Relaxed structures from a DFT study of Re at the Σ5 (310)[001] symmetric tilt grain boundary in fcc Cu

They can include metastable forms and reference structures, such as a clean host or a free molecule. Learned potentials proposed many of the starting structures, and made any amorphous part.

A periodic cell (Cu160Re), relaxed in r2SCAN with the first 24 atoms held:
161
Lattice="7.1513 5.6536 0 -7.1513 5.6536 0 0 0 23.2678" pbc="T T T"
Cu 0.894 0.896 0
Cu -4.469 4.713 0
Cu -0.894 4.713 0
Cu 2.682 4.714 0
Cu -2.682 6.549 0
Cu 0.894 6.549 0
Cu 4.47 6.549 0
Cu -0.894 10.367 0
Cu -2.681 3.13 1.147
Cu 0.894 3.131 1.147
Cu -2.682 8.784 1.147
Cu 0.894 8.784 1.147
Cu -0.894 1.404 1.563
Cu -4.469 7.059 1.563
Cu -0.894 7.058 1.563
Cu 2.682 7.058 1.563
Cu -0.894 1.404 21.704
Cu -4.469 7.059 21.704
Cu -0.894 7.058 21.704
Cu 2.682 7.058 21.704
Cu -2.681 3.13 22.12
Cu 0.894 3.131 22.12
Cu -2.682 8.784 22.12
Cu 0.894 8.784 22.12
Cu -6.256 5.36 2.086
Cu -2.682 5.359 2.086
Cu 0.894 5.361 2.088
Cu 4.47 5.358 2.094
Cu -4.47 3.704 2.683
Cu -0.893 3.705 2.684
Cu 2.682 3.701 2.697
Cu -0.894 9.355 2.696
Cu 0.9 1.96 3.28
Cu -2.682 7.611 3.28
Cu 0.889 7.614 3.281
Cu 4.47 7.616 3.263
Cu -4.465 5.939 3.815
Cu -0.898 5.939 3.814
Cu 2.675 5.939 3.809
Cu 6.268 5.939 3.808
Cu -2.681 4.247 4.365
Cu 4.471 4.244 4.375
Cu 0.888 4.253 4.364
Cu 0.903 9.906 4.363
Cu -0.894 2.555 4.934
Cu 2.687 8.208 4.935
Cu 2.691 2.55 4.958
Cu -0.899 8.204 4.957
Cu 0.909 0.854 5.519
Cu -2.681 6.507 5.527
Cu 0.881 6.508 5.519
Cu 4.472 6.508 5.47
Cu -4.443 4.818 6.071
Cu -0.916 4.818 6.071
Cu 2.673 4.816 6.054
Cu -0.88 10.47 6.054
Cu -2.68 3.109 6.633
Cu 0.886 3.131 6.603
Cu 0.905 8.785 6.602
Cu -2.68 8.781 6.656
Cu -0.911 1.421 7.175
Cu -4.432 7.085 7.235
Cu -0.926 7.087 7.232
Cu 2.706 7.073 7.174
Cu -6.214 5.378 7.742
Cu 0.856 5.377 7.741
Cu 4.473 5.416 7.684
Cu -2.679 5.395 7.817
Cu -4.422 3.694 8.321
Cu -0.934 3.693 8.321
Cu 2.67 3.724 8.317
Cu -0.875 9.377 8.319
Cu 0.865 1.976 8.769
Cu 0.931 7.628 8.764
Cu 4.472 7.567 8.962
Cu -2.677 7.701 8.992
Cu -4.418 5.961 9.547
Cu -0.935 5.96 9.542
Cu 2.59 5.981 9.463
Cu 6.354 5.981 9.462
Cu 4.472 4.553 9.879
Cu 0.846 4.313 9.983
Cu 0.951 9.967 9.981
Cu -2.677 4.183 10.108
Cu -0.809 2.492 10.479
Cu 2.363 2.492 10.466
Cu -0.559 8.141 10.466
Cu 2.601 8.144 10.478
Cu -2.673 8.474 11.376
Cu -4.517 4.658 11.645
Cu -0.837 4.663 11.644
Cu 2.684 4.717 11.58
Cu -0.884 10.37 11.575
Cu 0.877 0.842 11.732
Cu 0.924 6.492 11.73
Cu 4.477 6.581 11.702
Cu -2.68 6.222 11.838
Cu -0.848 2.468 12.795
Cu 2.611 2.457 12.819
Cu -0.81 8.107 12.818
Cu 2.648 8.118 12.795
Cu -2.677 4.13 13.215
Cu 0.908 4.201 13.24
Cu 0.89 9.852 13.238
Re 4.475 4.3 13.308
Cu -4.477 5.873 13.765
Cu -0.881 5.871 13.768
Cu 2.614 5.921 13.772
Cu 6.335 5.922 13.765
Cu 4.476 7.523 14.335
Cu -2.677 7.568 14.339
Cu 0.907 1.923 14.414
Cu 0.892 7.577 14.418
Cu -4.459 3.632 14.953
Cu -0.896 3.633 14.954
Cu 2.665 3.662 15.001
Cu -0.872 9.315 14.998
Cu -6.236 5.326 15.513
Cu -2.679 5.319 15.473
Cu 0.875 5.328 15.517
Cu 4.472 5.371 15.573
Cu -0.886 1.372 16.071
Cu -4.453 7.021 16.052
Cu -0.904 7.022 16.054
Cu 2.681 7.026 16.073
Cu -2.678 3.059 16.624
Cu -2.678 8.733 16.638
Cu 0.884 3.073 16.657
Cu 0.908 8.727 16.658
Cu -4.456 4.774 17.198
Cu -0.905 4.773 17.2
Cu 2.672 4.782 17.226
Cu -0.881 10.435 17.225
Cu -2.68 6.466 17.745
Cu 0.907 0.816 17.756
Cu 0.885 6.471 17.758
Cu 4.473 6.477 17.787
Cu -0.9 2.517 18.326
Cu 2.687 2.518 18.315
Cu -0.896 8.172 18.316
Cu 2.69 8.172 18.326
Cu -2.681 4.219 18.894
Cu 0.888 4.221 18.9
Cu 4.471 4.223 18.901
Cu 0.902 9.875 18.903
Cu -4.465 5.916 19.456
Cu -0.897 5.917 19.456
Cu 2.676 5.918 19.46
Cu 6.265 5.918 19.46
Cu 0.899 1.944 19.989
Cu -2.682 7.595 19.987
Cu 0.893 7.598 19.99
Cu 4.469 7.598 20.006
Cu -4.468 3.689 20.575
Cu -0.895 3.688 20.574
Cu 2.682 3.689 20.573
Cu -0.894 9.342 20.574
Cu -6.254 5.352 21.18
Cu -2.68 5.352 21.178
Cu 0.893 5.353 21.178
Cu 4.471 5.354 21.175

A periodic cell (Cu159Re), relaxed in r2SCAN with the first 24 atoms held:
160
Lattice="7.1513 5.6536 0 -7.1513 5.6536 0 0 0 23.2678" pbc="T T T"
Cu 0.894 0.896 0
Cu -4.469 4.713 0
Cu -0.894 4.713 0
Cu 2.682 4.714 0
Cu -2.682 6.549 0
Cu 0.894 6.549 0
Cu 4.47 6.549 0
Cu -0.894 10.367 0
Cu -2.681 3.13 1.147
Cu 0.894 3.131 1.147
Cu -2.682 8.784 1.147
Cu 0.894 8.784 1.147
Cu -0.894 1.404 1.563
Cu -4.469 7.059 1.563
Cu -0.894 7.058 1.563
Cu 2.682 7.058 1.563
Cu -0.894 1.404 21.704
Cu -4.469 7.059 21.704
Cu -0.894 7.058 21.704
Cu 2.682 7.058 21.704
Cu -2.681 3.13 22.12
Cu 0.894 3.131 22.12
Cu -2.682 8.784 22.12
Cu 0.894 8.784 22.12
Cu -6.256 5.355 2.093
Cu -2.682 5.358 2.097
Cu 0.896 5.358 2.097
Cu 4.47 5.355 2.094
Cu -4.468 3.698 2.699
Cu -0.893 3.7 2.695
Cu 2.682 3.697 2.701
Cu -0.893 9.35 2.703
Cu 0.898 1.954 3.28
Cu -2.68 7.611 3.287
Cu 0.894 7.611 3.287
Cu 4.469 7.607 3.282
Cu -4.466 5.933 3.823
Cu -0.892 5.933 3.823
Cu 2.682 5.933 3.823
Cu 6.26 5.933 3.821
Cu -2.679 4.241 4.382
Cu 0.895 4.24 4.382
Cu 4.472 4.243 4.383
Cu 0.896 9.896 4.381
Cu -0.891 2.545 4.947
Cu 2.686 2.544 4.963
Cu -0.891 8.196 4.966
Cu 2.683 8.198 4.961
Cu 0.899 0.846 5.523
Cu -2.677 6.498 5.529
Cu 0.893 6.498 5.529
Cu 4.469 6.499 5.523
Cu -4.463 4.809 6.08
Cu -0.889 4.809 6.084
Cu 2.68 4.809 6.079
Cu -0.889 10.463 6.08
Cu -2.672 3.11 6.639
Cu 0.89 3.109 6.642
Cu -2.679 8.767 6.649
Cu 0.896 8.767 6.649
Cu -0.89 1.415 7.207
Cu -4.462 7.067 7.226
Cu -0.889 7.067 7.235
Cu 2.68 7.068 7.224
Cu -6.242 5.382 7.772
Cu -2.672 5.372 7.79
Cu 0.895 5.371 7.791
Cu 4.461 5.382 7.771
Cu -4.447 3.695 8.321
Cu -0.89 3.681 8.331
Cu 2.67 3.693 8.321
Cu -0.89 9.355 8.333
Cu 0.905 1.965 8.909
Cu -2.679 7.608 8.911
Cu 0.902 7.607 8.912
Cu 4.466 7.619 8.902
Cu -0.888 5.927 9.512
Cu -4.443 5.953 9.52
Cu 2.666 5.952 9.52
Cu 6.261 5.975 9.475
Cu 4.441 4.258 10.008
Cu 0.933 9.91 10.007
Cu -2.675 4.249 10.069
Cu 0.896 4.243 10.07
Cu -0.895 2.511 10.486
Cu 2.693 2.523 10.482
Cu -0.888 8.144 10.474
Cu 2.687 8.175 10.482
Cu 0.93 0.936 11.626
Cu -4.474 4.752 11.631
Cu -0.89 4.759 11.632
Cu 2.697 4.752 11.632
Cu -2.689 6.575 11.637
Cu 0.91 6.573 11.636
Re -0.891 10.39 11.63
Cu 4.444 6.59 11.658
Cu -0.886 2.516 12.784
Cu 2.684 2.526 12.786
Cu -0.891 8.151 12.794
Cu 2.681 8.183 12.787
Cu -2.675 4.249 13.198
Cu 0.897 4.249 13.196
Cu 4.439 4.258 13.258
Cu 0.929 9.917 13.255
Cu -4.449 5.955 13.746
Cu 2.662 5.956 13.746
Cu -0.889 5.931 13.752
Cu 6.256 5.978 13.791
Cu 0.904 1.968 14.364
Cu -2.681 7.608 14.352
Cu 0.899 7.613 14.355
Cu 4.466 7.625 14.363
Cu -4.451 3.698 14.947
Cu -0.89 3.687 14.936
Cu 2.667 3.697 14.947
Cu -0.891 9.359 14.934
Cu -6.244 5.384 15.495
Cu -2.675 5.374 15.474
Cu 0.893 5.375 15.475
Cu 4.458 5.384 15.495
Cu -4.461 7.069 16.041
Cu -0.892 7.069 16.03
Cu 2.679 7.071 16.043
Cu -0.892 1.418 16.061
Cu -2.673 3.113 16.627
Cu 0.889 3.113 16.628
Cu -2.679 8.768 16.616
Cu 0.895 8.77 16.617
Cu -4.463 4.812 17.189
Cu -0.893 4.812 17.184
Cu 2.679 4.811 17.188
Cu -0.893 10.465 17.188
Cu 0.898 0.848 17.742
Cu -2.677 6.5 17.737
Cu 0.893 6.5 17.737
Cu 4.469 6.501 17.743
Cu -0.894 2.547 18.321
Cu 2.685 2.546 18.305
Cu -0.893 8.197 18.299
Cu 2.683 8.2 18.306
Cu -2.68 4.244 18.886
Cu 0.894 4.243 18.886
Cu 4.471 4.243 18.885
Cu 0.895 9.897 18.884
Cu -4.467 5.934 19.444
Cu -0.892 5.935 19.445
Cu 2.682 5.934 19.444
Cu 6.258 5.934 19.446
Cu 0.897 1.956 19.985
Cu -2.679 7.612 19.98
Cu 0.895 7.612 19.98
Cu 4.469 7.609 19.985
Cu -4.469 3.697 20.568
Cu -0.893 3.703 20.573
Cu 2.681 3.698 20.568
Cu -0.894 9.349 20.564
Cu -6.256 5.357 21.172
Cu -2.682 5.36 21.17
Cu 0.896 5.359 21.17
Cu 4.471 5.357 21.172

A slab (Cu159Re), relaxed in r2SCAN with the first 24 atoms held:
160
Lattice="7.1513 5.6536 0 -7.1513 5.6536 0 0 0 35.08" pbc="T T F"
Cu -0.896 1.426 16.55
Cu -4.472 7.081 16.55
Cu -0.896 7.08 16.55
Cu 2.679 7.08 16.55
Cu -2.684 3.153 16.962
Cu 0.891 3.153 16.962
Cu -2.684 8.807 16.962
Cu 0.891 8.807 16.962
Cu 0.891 0.918 18.105
Cu -4.472 4.739 18.09
Cu -0.896 4.739 18.09
Cu 2.679 4.74 18.09
Cu -2.684 6.572 18.105
Cu 0.891 6.572 18.105
Cu 4.467 6.572 18.105
Cu -0.896 10.393 18.09
Cu -2.684 3.146 19.253
Cu 0.891 3.147 19.253
Cu -2.684 8.8 19.253
Cu 0.891 8.8 19.253
Cu -0.896 1.416 19.671
Cu -4.472 7.071 19.671
Cu -0.896 7.07 19.671
Cu 2.679 7.07 19.671
Cu -4.465 4.874 6.495
Cu -0.889 4.873 6.496
Cu 2.686 4.874 6.495
Cu -0.889 10.529 6.497
Cu 0.899 0.874 7
Cu -2.677 6.527 6.999
Cu 0.899 6.527 7
Cu 4.474 6.528 7
Cu -0.889 2.56 7.477
Cu 2.687 2.561 7.476
Cu -0.889 8.214 7.476
Cu 2.686 8.214 7.476
Cu -2.678 4.227 8.011
Cu 0.899 4.227 8.011
Cu 4.474 4.227 8.011
Cu 0.899 9.881 8.011
Cu -4.465 5.981 8.635
Cu -0.89 5.982 8.634
Cu 2.685 5.981 8.635
Cu 6.261 5.982 8.635
Cu 0.898 2.028 9.193
Cu -2.678 7.682 9.192
Cu 0.897 7.681 9.191
Cu 4.472 7.682 9.193
Cu -4.467 3.71 9.75
Cu -0.891 3.71 9.749
Cu 2.684 3.71 9.75
Cu -0.891 9.363 9.749
Cu -6.254 5.393 10.311
Cu -2.679 5.393 10.311
Cu 0.896 5.393 10.311
Cu 4.472 5.393 10.311
Cu -0.891 1.437 10.882
Cu -4.466 7.091 10.883
Cu -0.891 7.09 10.883
Cu 2.684 7.09 10.883
Cu -2.68 3.133 11.454
Cu 0.896 3.133 11.454
Cu -2.679 8.786 11.453
Cu 0.896 8.786 11.453
Cu -4.468 4.827 12.017
Cu -0.892 4.827 12.018
Cu 2.685 4.827 12.017
Cu -0.892 10.482 12.015
Cu 0.896 0.864 12.576
Cu -2.68 6.516 12.577
Cu 0.896 6.516 12.577
Cu 4.471 6.517 12.576
Cu -0.893 2.562 13.143
Cu 2.683 2.563 13.144
Cu -0.893 8.217 13.144
Cu 2.682 8.216 13.144
Cu -2.683 4.262 13.719
Cu 0.895 4.262 13.719
Cu 4.47 4.262 13.718
Cu 0.893 9.915 13.717
Cu -4.472 5.955 14.284
Cu -0.895 5.955 14.283
Cu 2.682 5.955 14.284
Cu 6.256 5.955 14.282
Cu 0.893 1.978 14.823
Cu -2.683 7.631 14.823
Cu 0.893 7.631 14.823
Cu 4.468 7.631 14.823
Cu -4.472 3.717 15.403
Cu -0.896 3.717 15.401
Cu 2.68 3.718 15.404
Cu -0.896 9.371 15.405
Cu -6.259 5.379 16.005
Cu -2.683 5.379 16.005
Cu 0.892 5.379 16.005
Cu 4.469 5.379 16.005
Cu -6.259 5.373 20.202
Cu -2.684 5.374 20.199
Cu 0.891 5.374 20.199
Cu 4.465 5.373 20.202
Cu -4.472 3.714 20.801
Cu -0.896 3.714 20.805
Cu 2.68 3.712 20.803
Cu -0.896 9.366 20.805
Cu 0.888 1.971 21.394
Cu -2.681 7.625 21.396
Cu 0.891 7.626 21.397
Cu 4.471 7.625 21.393
Cu -4.469 5.948 21.931
Cu -0.894 5.945 21.937
Cu 2.679 5.947 21.931
Cu 6.255 5.946 21.93
Cu -2.683 4.259 22.488
Cu 0.895 4.257 22.487
Cu 4.466 4.258 22.489
Cu 0.895 9.913 22.488
Cu -0.895 2.555 23.07
Cu 2.68 2.562 23.065
Cu -0.894 8.215 23.071
Cu 2.684 8.216 23.064
Cu 0.899 0.867 23.64
Cu -2.685 6.513 23.64
Cu 0.896 6.514 23.64
Cu 4.462 6.521 23.64
Cu -4.468 4.825 24.198
Cu -0.894 4.816 24.197
Cu 2.677 4.825 24.196
Cu -0.895 10.491 24.191
Cu -2.683 3.132 24.767
Cu 0.895 3.131 24.767
Cu -2.69 8.787 24.769
Cu 0.9 8.785 24.768
Cu -0.895 1.45 25.346
Cu -4.469 7.105 25.34
Cu -0.892 7.078 25.34
Cu 2.681 7.106 25.34
Cu -6.247 5.425 25.904
Cu -2.69 5.415 25.897
Cu 0.902 5.414 25.896
Cu 4.459 5.425 25.905
Cu -4.466 3.717 26.458
Cu -0.893 3.728 26.452
Cu 2.679 3.715 26.459
Re -0.893 9.365 26.53
Cu 0.884 1.977 27.074
Cu -2.694 7.607 27.107
Cu 0.913 7.607 27.106
Cu 4.48 7.632 27.073
Cu -0.891 5.948 27.617
Cu -4.477 5.953 27.616
Cu 2.692 5.952 27.617
Cu 6.255 5.983 27.66
Cu -2.689 4.281 28.093
Cu 0.905 4.279 28.093
Cu 4.434 4.266 28.162
Cu 0.93 9.924 28.16
Cu 2.643 2.601 28.604
Cu -0.894 2.659 28.607
Cu 2.722 8.259 28.603
Cu -0.891 8.247 28.694

A slab (Cu159Re), relaxed in r2SCAN with the first 24 atoms held:
160
Lattice="7.1513 5.6536 0 -7.1513 5.6536 0 0 0 35.08" pbc="T T F"
Cu -0.896 1.426 16.55
Cu -4.472 7.081 16.55
Cu -0.896 7.08 16.55
Cu 2.679 7.08 16.55
Cu -2.684 3.153 16.962
Cu 0.891 3.153 16.962
Cu -2.684 8.807 16.962
Cu 0.891 8.807 16.962
Cu 0.891 0.918 18.105
Cu -4.472 4.739 18.09
Cu -0.896 4.739 18.09
Cu 2.679 4.74 18.09
Cu -2.684 6.572 18.105
Cu 0.891 6.572 18.105
Cu 4.467 6.572 18.105
Cu -0.896 10.393 18.09
Cu -2.684 3.146 19.253
Cu 0.891 3.147 19.253
Cu -2.684 8.8 19.253
Cu 0.891 8.8 19.253
Cu -0.896 1.416 19.671
Cu -4.472 7.071 19.671
Cu -0.896 7.07 19.671
Cu 2.679 7.07 19.671
Cu -4.466 4.874 6.496
Cu -0.891 4.875 6.496
Cu 2.685 4.873 6.497
Cu -0.89 10.527 6.497
Cu 0.897 0.873 7
Cu -2.678 6.527 7
Cu 0.897 6.527 7
Cu 4.473 6.527 7
Cu -0.891 2.56 7.476
Cu 2.685 2.561 7.477
Cu -0.891 8.214 7.477
Cu 2.685 8.214 7.476
Cu -2.678 4.227 8.011
Cu 0.897 4.227 8.012
Cu 4.473 4.226 8.012
Cu 0.897 9.88 8.012
Cu -4.467 5.981 8.635
Cu -0.891 5.981 8.635
Cu 2.684 5.982 8.636
Cu 6.26 5.982 8.635
Cu 0.896 2.028 9.193
Cu -2.68 7.681 9.193
Cu 0.896 7.681 9.193
Cu 4.472 7.682 9.192
Cu -4.468 3.71 9.749
Cu -0.892 3.71 9.749
Cu 2.683 3.71 9.751
Cu -0.892 9.364 9.75
Cu -6.256 5.393 10.312
Cu -2.681 5.392 10.311
Cu 0.895 5.393 10.312
Cu 4.471 5.393 10.312
Cu -0.893 1.437 10.884
Cu -4.468 7.09 10.884
Cu -0.892 7.09 10.883
Cu 2.683 7.09 10.884
Cu -2.681 3.132 11.453
Cu 0.894 3.132 11.454
Cu -2.681 8.786 11.453
Cu 0.895 8.786 11.454
Cu -4.468 4.827 12.016
Cu -0.893 4.827 12.016
Cu 2.683 4.827 12.018
Cu -0.893 10.481 12.018
Cu 0.895 0.862 12.578
Cu -2.681 6.516 12.578
Cu 0.894 6.515 12.578
Cu 4.47 6.516 12.579
Cu -0.894 2.562 13.145
Cu 2.682 2.562 13.145
Cu -0.894 8.216 13.144
Cu 2.682 8.216 13.145
Cu -2.683 4.261 13.718
Cu 0.892 4.261 13.718
Cu 4.468 4.26 13.719
Cu 0.893 9.914 13.719
Cu -4.471 5.954 14.285
Cu -0.896 5.954 14.284
Cu 2.679 5.955 14.285
Cu 6.256 5.954 14.285
Cu 0.892 1.977 14.824
Cu -2.684 7.63 14.825
Cu 0.892 7.63 14.824
Cu 4.467 7.631 14.826
Cu -4.472 3.718 15.404
Cu -0.897 3.718 15.405
Cu 2.679 3.717 15.403
Cu -0.896 9.37 15.403
Cu -6.261 5.379 16.006
Cu -2.684 5.379 16.006
Cu 0.892 5.379 16.006
Cu 4.468 5.379 16.005
Cu -6.262 5.372 20.202
Cu -2.684 5.375 20.205
Cu 0.893 5.372 20.203
Cu 4.468 5.372 20.203
Cu -4.468 3.715 20.801
Cu -0.899 3.713 20.802
Cu 2.681 3.711 20.807
Cu -0.897 9.364 20.81
Cu 0.895 1.971 21.391
Cu -2.682 7.622 21.397
Cu 0.89 7.624 21.392
Cu 4.468 7.626 21.387
Cu -4.471 5.945 21.937
Cu -0.892 5.943 21.936
Cu 2.682 5.947 21.93
Cu 6.256 5.947 21.93
Cu -2.682 4.253 22.494
Cu 0.894 4.254 22.488
Cu 4.469 4.251 22.494
Cu 0.895 9.908 22.488
Cu -0.889 2.568 23.064
Cu 2.682 2.555 23.073
Cu -0.894 8.209 23.074
Cu 2.675 8.221 23.063
Cu 0.894 0.859 23.638
Cu -2.681 6.506 23.642
Cu 0.892 6.512 23.639
Cu 4.468 6.532 23.626
Cu -4.476 4.821 24.205
Cu -0.887 4.821 24.205
Cu 2.679 4.827 24.196
Cu -0.893 10.48 24.196
Cu -2.681 3.135 24.772
Cu 0.904 3.131 24.767
Cu -2.683 8.756 24.787
Cu 0.885 8.785 24.766
Cu -0.878 1.465 25.34
Cu -4.476 7.083 25.349
Cu -0.885 7.083 25.348
Cu 2.667 7.12 25.341
Cu -6.266 5.407 25.908
Cu -2.681 5.411 25.899
Cu 0.904 5.407 25.908
Re 4.471 5.425 25.949
Cu -4.474 3.724 26.456
Cu -0.886 3.723 26.457
Cu 2.671 3.684 26.474
Cu -0.881 9.337 26.475
Cu 0.88 1.954 27.082
Cu -2.679 7.569 27.115
Cu 0.912 7.607 27.082
Cu 4.471 7.658 27.124
Cu -4.497 5.934 27.628
Cu -0.863 5.933 27.628
Cu 2.679 5.957 27.668
Cu 6.262 5.959 27.667
Cu 0.912 4.248 28.107
Cu 4.471 4.19 28.149
Cu -2.68 4.301 28.104
Cu 0.88 9.902 28.106
Cu 2.661 2.547 28.618
Cu -0.876 2.648 28.614
Cu -0.87 8.201 28.618
Cu 2.667 8.301 28.614

A slab (Cu159Re), relaxed in r2SCAN with the first 24 atoms held:
160
Lattice="7.1513 5.6536 0 -7.1513 5.6536 0 0 0 35.08" pbc="T T F"
Cu -0.896 1.426 16.55
Cu -4.472 7.081 16.55
Cu -0.896 7.08 16.55
Cu 2.679 7.08 16.55
Cu -2.684 3.153 16.962
Cu 0.891 3.153 16.962
Cu -2.684 8.807 16.962
Cu 0.891 8.807 16.962
Cu 0.891 0.918 18.105
Cu -4.472 4.739 18.09
Cu -0.896 4.739 18.09
Cu 2.679 4.74 18.09
Cu -2.684 6.572 18.105
Cu 0.891 6.572 18.105
Cu 4.467 6.572 18.105
Cu -0.896 10.393 18.09
Cu -2.684 3.146 19.253
Cu 0.891 3.147 19.253
Cu -2.684 8.8 19.253
Cu 0.891 8.8 19.253
Cu -0.896 1.416 19.671
Cu -4.472 7.071 19.671
Cu -0.896 7.07 19.671
Cu 2.679 7.07 19.671
Cu -4.466 4.874 6.497
Cu -0.889 4.874 6.497
Cu 2.685 4.873 6.496
Cu -0.889 10.527 6.497
Cu 0.898 0.874 7
Cu -2.677 6.527 7.002
Cu 0.898 6.527 7
Cu 4.474 6.527 7
Cu -0.889 2.561 7.476
Cu 2.686 2.561 7.477
Cu -0.89 8.214 7.477
Cu 2.685 8.214 7.476
Cu -2.677 4.227 8.012
Cu 0.898 4.227 8.012
Cu 4.473 4.227 8.012
Cu 0.898 9.881 8.012
Cu -4.467 5.981 8.636
Cu -0.89 5.981 8.636
Cu 2.685 5.982 8.635
Cu 6.261 5.982 8.635
Cu 0.897 2.027 9.193
Cu -2.679 7.682 9.194
Cu 0.897 7.681 9.193
Cu 4.473 7.681 9.192
Cu 2.684 3.71 9.75
Cu -0.892 9.364 9.749
Cu -4.468 3.71 9.75
Cu -0.891 3.71 9.75
Cu -6.256 5.392 10.312
Cu -2.68 5.393 10.312
Cu 0.896 5.393 10.312
Cu 4.471 5.393 10.312
Cu -0.892 1.436 10.883
Cu -4.468 7.09 10.884
Cu -0.892 7.09 10.884
Cu 2.684 7.089 10.883
Cu -2.68 3.133 11.452
Cu 0.896 3.132 11.454
Cu -2.68 8.787 11.454
Cu 0.895 8.786 11.453
Cu -4.468 4.828 12.017
Cu -0.892 4.828 12.017
Cu 2.684 4.827 12.018
Cu -0.893 10.48 12.018
Cu 0.895 0.862 12.578
Cu -2.681 6.516 12.578
Cu 0.895 6.516 12.578
Cu 4.471 6.516 12.579
Cu -0.894 2.562 13.143
Cu 2.682 2.562 13.145
Cu -0.893 8.215 13.145
Cu 2.682 8.216 13.143
Cu -2.683 4.261 13.718
Cu 0.893 4.261 13.718
Cu 4.469 4.261 13.72
Cu 0.893 9.914 13.717
Cu -4.471 5.954 14.286
Cu -0.896 5.954 14.286
Cu 2.68 5.954 14.286
Cu 6.256 5.954 14.285
Cu 0.891 1.977 14.824
Cu -2.684 7.631 14.824
Cu 0.892 7.631 14.824
Cu 4.467 7.631 14.825
Cu -4.472 3.717 15.403
Cu -0.896 3.717 15.403
Cu 2.679 3.718 15.404
Cu -0.895 9.371 15.404
Cu -6.259 5.379 16.005
Cu -2.683 5.379 16.005
Cu 0.892 5.378 16.005
Cu 4.468 5.378 16.008
Cu -6.261 5.373 20.2
Cu -2.685 5.371 20.201
Cu 0.893 5.373 20.2
Cu 4.467 5.371 20.194
Cu -4.472 3.712 20.803
Cu -0.897 3.713 20.802
Cu 2.679 3.711 20.806
Cu -0.896 9.363 20.806
Cu 0.892 1.967 21.392
Cu -2.683 7.62 21.392
Cu 0.894 7.622 21.392
Cu 4.468 7.625 21.395
Cu -4.469 5.944 21.934
Cu -0.895 5.945 21.934
Cu 2.688 5.944 21.927
Cu 6.249 5.943 21.928
Cu 4.469 4.248 22.49
Cu -2.682 4.253 22.494
Cu 0.893 4.256 22.486
Cu 0.893 9.91 22.487
Cu -0.894 2.558 23.067
Cu 2.678 2.56 23.067
Cu -0.893 8.214 23.068
Cu 2.682 8.212 23.067
Cu 0.887 0.857 23.629
Cu -2.682 6.511 23.635
Cu 0.901 6.51 23.629
Cu 4.469 6.505 23.639
Cu -4.474 4.816 24.197
Cu -0.89 4.817 24.196
Cu 2.679 4.825 24.195
Cu -0.892 10.479 24.195
Cu -2.682 3.112 24.766
Cu 0.89 3.128 24.764
Cu -2.683 8.789 24.771
Cu 0.896 8.779 24.767
Cu -0.891 1.44 25.335
Cu -4.485 7.09 25.326
Cu -0.879 7.089 25.327
Cu 2.681 7.094 25.336
Cu -6.257 5.416 25.895
Cu -2.68 5.381 25.887
Cu 0.895 5.416 25.895
Cu 4.47 5.419 25.912
Cu -4.475 3.708 26.453
Cu -0.886 3.709 26.453
Cu 2.67 3.723 26.46
Cu -0.879 9.378 26.459
Cu 0.894 1.962 27.091
Re -2.679 7.617 27.101
Cu 0.898 7.616 27.091
Cu 4.472 7.628 27.081
Cu -4.493 5.939 27.637
Cu -0.865 5.937 27.64
Cu 2.684 5.961 27.612
Cu 6.258 5.961 27.611
Cu -2.681 4.297 28.103
Cu 0.911 4.256 28.092
Cu 4.471 4.274 28.136
Cu 0.882 9.912 28.091
Cu -0.899 2.623 28.598
Cu 2.69 8.276 28.599
Cu 2.676 2.573 28.673
Cu -0.884 8.227 28.673
